When SnTa (P6₃mc, #186) is calculated with SCAN, the D(E) averaged from about 0.2 eV below to about 0.2 eV above E_F is 0.799 states/eV per atom.
When ZrMoSe4 (P2/m) is calculated with rVV10, the E_f is -0.78 eV per atom.
We ran DFT-r2SCAN on AlBi₂O₆Ti (Fm3̄m, #225) (at 3 GPa) (remark: doubtful) and found that its D(E) averaged from about 0.2 eV below to about 0.2 eV above E_F is 0.337 states/eV per atom.
We ran DFT-PBEsol on ClHSr (P6₃/mmc, #194) and found that its calculated energy band gap is 3.43 eV.
We ran DFT-PBE on AuC₂MoV (Pnnm, #58) and found that its maximum local spin moment is 0.090 Bohr magnetons.
We ran rev-vdW-DF2 on PbSeSnTe (Pmn2₁, #31) (at 3 GPa) and found that its first-shell Sn bond distance (max.) is 2.855 Å and its volumetric change is -8.083 %.
When Al₃B₅N₈ (Pmm2, #25) (at 3 GPa) is calculated with DFT-r2SCAN, the electron effective mass is 0.73 m₀.
When NbO₂Se₂V (Cmmm, #65) is calculated with DFT-HSE06, the maximum local spin moment is 1.921 Bohr magnetons.